Calculated properties

At the HSE06 on r2SCAN geometries level, ZnO (P63mc) with Bi on 6.25% of the Zn sites (2.6×10²¹ cm⁻³) (periodic array of neutral dopants, at the undoped r2SCAN lattice, no spin-orbit coupling) (remark: not checked against measurements) shows a dopant-induced VB edge shift (host-core reference) of 0.006 eV, a Bloch character retained by the valence band edge of 80 %, an atom-projected weight of Bi at the valence band edge EV of 0.1 %, a CBM shift upon doping, with host-core alignment of 0.451 eV, a band-unfolding weight of the CBM state of 63 % and a Bi character at the bottom of the conduction band of 9.8 %.